Simulation summary

According to HISS+SOC, tetragonal Pb6Te7Zn in I4/mmm, No. 139 has a calculated band gap of 0.40 eV.

According to PET-OMAD-S (machine-learned potential), monoclinic Ag2Au4BaSrZn4 in C2/m, No. 12 (under 6 GPa) has a softest optical mode frequency at q = 0 (negative if unstable) of 35.91 cm⁻¹.